{"formula": "orthorhombic Sb2Se3", "sg": "Pnma", "case": "H on Se's site, on the 4c site with 3 Sb neighbours at a mean 2.87 Å", "xc": "DD-RSH-CAM", "remark": "this method missed its lab check", "transition level above valence band (+1/-1) [eV]": 1.02, "transition level below conduction band (+1/-1) [eV]": 0.38}
{"formula": "rutile titanium dioxide", "case": "P_{O} center", "xc": "DD-RSH-CAM", "remark": "a charge may not be stable; this method missed its lab check", "transition level above valence band (+5/+4) [eV]": 3.44, "transition level below conduction band (+5/+4) [eV]": 0.64}
{"formula": "beta-silicon nitride", "case": "Si_{N} center, in its lowest form at each charge", "xc": "DFT-r2SCAN", "remark": "its two charges lie on unlike sites or axes; not checked against measurements", "transition level above valence band (+1/-1) [eV]": 2.57, "pressure coefficient of the transition level's height above the valence band (+1/-1) [meV/GPa]": -11, "pressure coefficient of the transition level's depth below the conduction band (+1/-1) [meV/GPa]": 25}
{"formula": "AlN (aluminum nitride)", "case": "Ge_{Al}–V_{N} center, in its lowest form at each charge", "xc": "DFT-r2SCAN", "remark": "not checked against measurements", "transition level above valence band (+2/+1) [eV]": 2.35, "pressure coefficient of the transition level's height above the valence band (+2/+1) [meV/GPa]": -7, "pressure coefficient of the transition level's depth below the conduction band (+2/+1) [meV/GPa]": 49}
{"formula": "ZnInGaO4", "sg": "R3m", "case": "Sb on Zn's site", "xc": "HSE06 + a hydrogenic model with r²SCAN's band mass", "remark": "the host's gap may be too narrow", "transition level above valence band (+1/0) [eV]": 3.01, "transition level below conduction band (+1/0) [eV]": 0.03}
{"formula": "4H-SiC", "sg": "P63mc", "case": "Se on C's site, in its lowest form at each charge", "xc": "DFT-r2SCAN", "remark": "not checked against measurements", "transition level above valence band (+1/0) [eV]": 2.27, "pressure coefficient of the transition level's height above the valence band (+1/0) [meV/GPa]": 5, "pressure coefficient of the transition level's depth below the conduction band (+1/0) [meV/GPa]": -2}
{"formula": "free-standing 2H-MoSe2 monolayer containing O_Se next to V_Se in the opposite Se sublayer", "xc": "r²SCAN+rVV10", "remark": "such values missed their lab check", "transition level above valence band (+1/0) [eV]": -0.16, "transition level below conduction band (+1/0) [eV]": 1.73, "transition level relative to the vacuum level (+1/0) [eV]": -5.74, "transition level above valence band (0/-1) [eV]": 1.36, "transition level below conduction band (0/-1) [eV]": 0.21, "transition level relative to the vacuum level (0/-1) [eV]": -4.22}
{"formula": "O interstitial in 1:2:1 (In:Ga:Zn) amorphous In-Ga-Zn oxide", "case": "at a site where it rests at charge 0 as a peroxide ion, with O bonded to Ga at 1.89 Å, Zn at 2.09 Å, and O bonded to Zn at 2.03 Å, In at 2.16 Å", "xc": "DFT-r2SCAN", "remark": "a learned potential made the glass; not checked against measurements, and a related check on crystals missed; one site in one model", "transition level above valence band (0/-2) [eV]": 0.75}
{"formula": "diamond cubic Si", "sg": "Fd-3m", "case": "interstitial Hf, net spin 3 μB at charge +1 and 2 μB at charge 0", "xc": "DFT-HSE06", "remark": "the spin is unsure", "transition level above valence band (+1/0) [eV]": 0.88, "transition level below conduction band (+1/0) [eV]": 0.26, "measured": "Si (Fd-3m): defect level below the conduction band 0.4 eV (single crystal, for Hf, donor, interstitial, DLTS)"}
{"formula": "c-indium oxide", "case": "Fe_{In} center, on the In site with 6 O neighbours at a mean 2.18 Å, net spin 3 μB at charge +2 and 4 μB at charge +1, in a metastable form at charge +1", "xc": "DFT-HSE06", "remark": "the host itself traps this carrier about as well", "transition level above valence band (+2/+1) [eV]": 0.40, "transition level below conduction band (+2/+1) [eV]": 2.21}
{"formula": "baddeleyite (zirconia)", "case": "Al_{Zr}–V_{O} center, in its lowest form at each charge", "xc": "DFT-HSE06", "remark": "not checked against measurements", "transition level above valence band (+1/0) [eV]": 4.26, "pressure coefficient of the transition level's height above the valence band (+1/0) [meV/GPa]": 2, "pressure coefficient of the transition level's depth below the conduction band (+1/0) [meV/GPa]": -6}
{"formula": "2H-tungsten disulfide", "case": "Al_{i} center", "xc": "DD-RSH-CAM + a hydrogenic model with r²SCAN's band mass", "remark": "a lower state may be missing; this method missed its lab check", "transition level above valence band (+1/0) [eV]": 1.54, "transition level below conduction band (+1/0) [eV]": 0.08}
{"formula": "sinoite (disilicon dinitride oxide)", "case": "Zn_{i} center", "xc": "DFT-HSE06", "remark": "a lower state may be missing; the host's gap may be too narrow; this method missed its lab check", "transition level above valence band (+2/+1) [eV]": 3.00, "transition level below conduction band (+2/+1) [eV]": 3.60, "transition level above valence band (+1/0) [eV]": 3.45, "transition level below conduction band (+1/0) [eV]": 3.14, "transition level above valence band (0/-2) [eV]": 5.77, "transition level below conduction band (0/-2) [eV]": 0.83}
{"formula": "extra In atom in organosilicate low-k glass (SiCOH) with one methyl group bonded to each Si", "case": "mean over cells' lowest sites", "xc": "HSE06 on r²SCAN geometries", "remark": "not checked against measurements; the glass is a bond-switching model", "transition level above valence band (+1/0) [eV]": 4.66}
{"formula": "W_i (intralayer) in free-standing monolayer 2H-WSe2", "xc": "DFT-HSE06", "remark": "such values missed their lab check", "transition level above valence band (+2/+1) [eV]": -0.32, "transition level below conduction band (+2/+1) [eV]": 2.40, "transition level relative to the vacuum level (+2/+1) [eV]": -5.79}
{"formula": "monoclinic hafnium oxide", "case": "Y_{Hf} center", "xc": "DD-RSH-CAM", "remark": "this method missed its lab check", "transition level above valence band (+1/-1) [eV]": 1.52, "transition level below conduction band (+1/-1) [eV]": 5.26}
{"formula": "HfZrO4", "sg": "Pc", "case": "Pt on Hf's site, net spin 1 μB at charge -1 and 0 μB at charge -2, in a metastable form at charge -2", "xc": "HISS", "remark": "this method missed its lab check", "transition level above valence band (-1/-2) [eV]": 3.74, "transition level below conduction band (-1/-2) [eV]": 2.75}
{"formula": "Pb2ZrTiO6 (PZT 50/50)", "sg": "R3m, rhombohedral", "case": "P_{Ti} center", "xc": "DD-RSH-CAM", "remark": "this method missed its lab check", "transition level above valence band (+1/-1) [eV]": 2.80, "transition level below conduction band (+1/-1) [eV]": 1.58}
{"formula": "hexagonal lanthanum oxide", "case": "N_{O} center, on the 1a site with 6 La + 6 O neighbours at a mean 2.94 Å", "xc": "r²SCAN with HSE06 band edges", "remark": "r2SCAN misplaces the host's 4f levels; the host's gap may be too narrow; this method missed its lab check", "transition level above valence band (+3/+2) [eV]": 1.51, "transition level below conduction band (+3/+2) [eV]": 3.77, "transition level above valence band (0/-1) [eV]": 2.29, "transition level below conduction band (0/-1) [eV]": 2.99}
{"formula": "α-Al2O3", "sg": "R-3c", "case": "interstitial Au, net spin 0 μB at charge +1 and 1 μB at charge 0, in a metastable form at charge 0", "xc": "HISS", "remark": "one charge is never the lowest (negative U); it has rearranged away from the named sites; this method missed its lab check", "transition level above valence band (+1/0) [eV]": 8.13, "transition level below conduction band (+1/0) [eV]": 1.32}
{"formula": "C_S point defect in unsupported puckered 2D GeS", "xc": "DFT-HSE06", "remark": "such values missed their lab check", "transition level above valence band (0/-1) [eV]": 1.58, "transition level below conduction band (0/-1) [eV]": 0.88, "transition level relative to the vacuum level (0/-1) [eV]": -4.01, "transition level above valence band (-1/-2) [eV]": 2.51, "transition level below conduction band (-1/-2) [eV]": -0.06, "transition level relative to the vacuum level (-1/-2) [eV]": -3.08}
{"formula": "zircon-type hafnium silicate", "case": "Ge_{Hf} center", "xc": "G0W0 from r²SCAN + r²SCAN relaxation energies", "remark": "the host's gap may be too narrow; not converged with the cell's size; not checked against measurements", "transition level above valence band (0/-2) [eV]": 4.22}
{"formula": "Al3YN4", "sg": "Cm, monoclinic", "case": "W_{Al} center, an ordered alloy, on the 2a site with 4 N neighbours at a mean 1.96 Å", "xc": "DD-RSH-CAM", "remark": "spin-orbit coupling matters here, and is left out; less sure for a partly filled d or f shell; a charge may not be stable", "transition level above valence band (+2/+1) [eV]": 3.04, "transition level below conduction band (+2/+1) [eV]": 1.23}
{"formula": "interstitial Cu in a-SiCN:H with 21 at.% H", "case": "mean over cells' lowest sites", "xc": "DFT-r2SCAN", "remark": "not checked against measurements; the glass is a bond-switching model; the guest binds to a flaw of the glass in some cells; charge or spin leaves the guest in some cells", "transition level above valence band (0/-1) [eV]": 1.68}